r²SCAN predicts that neutral Cd_Co in rhombohedral CoCdC2O6 [R-3, #148] (40-atom cell) has a total spin magnetic moment of the cell of 9 μB and a maximum spin magnetic moment on a single atom of 2.661 μB. r²SCAN+D4 predicts that As_Se in hexagonal NaSe [P63/mmc, #194] (1 in 16) has a total spin magnetic moment of the cell of 1 μB and a maximum spin magnetic moment on a single atom of 0.318 μB. r²SCAN predicts that Cu_Mg in chalcopyrite MgSiP2 (1 in 16) has a total spin magnetic moment of the cell of 1 μB and a maximum spin magnetic moment on a single atom of 0.254 μB. GGA-PBEsol predicts that Zn_Li in hexagonal CrLiRbO4 [P63, #173] (1 in 6) has a total spin magnetic moment of the cell of 1 μB and a maximum spin magnetic moment on a single atom of 0.190 μB. r²SCAN+rVV10 gives Ta substituting for Y in A-type Y2O3 [P-3m1] (1 in 18) a total spin magnetic moment of the cell of 2 μB and a maximum spin magnetic moment on a single atom of 0.747 μB. GGA-PBEsol gives Ti substituting for In in wolframite-type InVO4 [P2/c] (1 in 4) a total spin magnetic moment of the cell of 1 μB and a maximum spin magnetic moment on a single atom of 0.342 μB. EV93 predicts that Co substituting for Nb (3-fold site) in Ba5Nb4O15 [P-3m1] (1 in 4) has a total spin magnetic moment of the cell of 2.004 μB and a maximum spin magnetic moment on a single atom of 1.146 μB. rVV10 predicts that Si_P in trigonal TiP2O6F2 [P-3, #147] (1 in 6) (remark: doubtful: the moment doesn't fit the electron count, so bands are partly filled on this k-mesh) has a total spin magnetic moment of the cell of 0.556 μB and a maximum spin magnetic moment on a single atom of 0.032 μB. HISS predicts that Fe_Ge in rhombohedral GeAs2Te4 [R-3m, #166] (14.3% Fe) has a total spin magnetic moment of the cell of 4 μB and a maximum spin magnetic moment on a single atom of 3.589 μB. r²SCAN gives F_O (next to 1 Ga and 1 Nb) in tetragonal NbGaBa2O6 [P4/mmm, #123] (1 in 24) (remark: doubtful) a total spin magnetic moment of the cell of 0.111 μB and a maximum spin magnetic moment on a single atom of 0.014 μB. GGA-PBEsol predicts that P substituting for O (next to 1 Ga and 2 Ge) in alpha-Ga4GeO8 [C2/m] (1 in 24) has a total spin magnetic moment of the cell of 1 μB and a maximum spin magnetic moment on a single atom of 0.407 μB. rSCAN predicts that neutral V_Ge in orthorhombic ordered Sn0.25Ge0.5Si0.25O2 [Cmmm, #65] (24-atom cell) has a total spin magnetic moment of the cell of 4 μB and a maximum spin magnetic moment on a single atom of 0.529 μB.